TaRhGe (F-43m, cubic) by r²SCAN → C11 274 GPa, C12 164 GPa, C44 101 GPa
La2Ni7Al3 (P2/m) by r²SCAN → ω_p 3.57 eV, rms Fermi velocity ⟨v_F²⟩^(1/2) 3.36 ×10⁵ m/s, bulk resistivity × electron mean free path 13.9 ×10⁻¹⁶ Ω m², plasma frequency along the direction where it is lowest 3.23 eV, ω_p,max 3.81 eV, best-axis ρλ 12.5 ×10⁻¹⁶ Ω m²
Tb5NiPb3 (P6_3/mcm, hexagonal) by r²SCAN → occupation n_6p per Pb atom 3.1, occupied Pb 6p band center relative to the Fermi level -2.07 eV
C2H9N5O7 (P-1, triclinic) by r2SCAN+rVV10 → shear modulus G 10.6 GPa, Young's modulus (Y) 28.3 GPa, Poisson's ratio (μ) 0.34, ρ_calc 1.91 g cm⁻³, B 27.4 GPa, universal elastic anisotropy (A_U) 1.9